Within optB88-vdW, a neutral missing Hf atom (3-fold site) in Hf3C2Sb (No. 194) (vs. pure elements, 48 atoms/cell) (remark: doubtful: it includes the strain energy of another functional's geometry) is found to have an E_form of 3.65 eV.
ZnSiCS (P3m1) was studied in DFT (PBEsol), where its mean electronic dielectric constant ε∞ equals 7.817 and its orientationally averaged refractive index in the long-wavelength limit equals 2.796.
the (001) SrMoO4 surface (No. 14) (thickness t = 7.0 Å) was studied in DFT (PBEsol), where its surface energy σ equals 0.31 J/m².
An isolated sheet of ZnPSeS2 (No. 12) (layer number N = 1) was studied in mTASK, where its electron affinity χ equals 2.72 eV.
Within DFT (PBEsol), Li substituting for As (8-fold site) in NbAs2 (C2/m) (1 in 24) is found to have a substitution energy E_sub of 2.24 eV.
In substituting for Zn (site 2 of 2) in HgZn2Te3 (Cc) (1 in 12) was studied in DFT (PBEsol), where its substitution energy E_sub equals 0.99 eV.
The (110) surface of Y3Ru2Zn (P4/mmm) (7.2 Å film) was studied in HSEsol, where its density of electronic states g(E) within roughly 0.2 eV on either side of the Fermi level equals 0.702 states/eV per atom.
Hg3S2Te (No. 9) was studied in Stillinger-Weber (force field), where its lowest optical-branch frequency at the BZ center (negative for an imaginary mode) equals 43.94 cm-1.
TaNb2MoS8 (No. 25) was studied in r2SCAN+D3(BJ), where its density of electronic states g(E) within roughly 0.4 eV on either side of the Fermi level equals 0.535 states/eV per atom.
the (100) Mg2CdSe2Te surface (No. 36) (thickness t = 19.6 Å) was studied in HLE16, where its ionization potential equals 7.15 eV.
V3C2 (No. 63) was studied in HSE06 hybrid DFT, where its theoretical band-gap energy equals 0.00 eV.
the (0001) Sc4Ir3 surface (No. 166) (thickness t = 7.3 Å) was studied in r2SCAN meta-GGA, where its density of electronic states g(E) within roughly 0.2 eV on either side of the Fermi level equals 0.588 states/eV per atom.
Within DFT (PBEsol), a neutral missing As atom in YScAsSe (No. 160) (vs. pure elements, 28 atoms/cell) is found to have an E_form of 3.67 eV.
the (101) Hf5MnSb2 surface (No. 140) (thickness t = 9.8 Å) was studied in r2SCAN meta-GGA (remark: doubtful), where its workfunction equals 3.65 eV.
Within r2SCAN meta-GGA, the (100) surface of Ni5Ga2Sb (I4/mmm) (9.3 Å film) is found to have a surface energy σ of 1.52 J/m².
A neutral P-on-In antisite (site 1 of 3) in In7GaP8 (Fmm2) (32-atom cell) was studied in DD-r2SCANH (remark: doubtful: the moment doesn't fit the electron count, so bands are partly filled on this k-mesh), where its net μ_spin per cell equals 1 μ_B and its max. atomic spin moment ms equals 0.129 μ_B.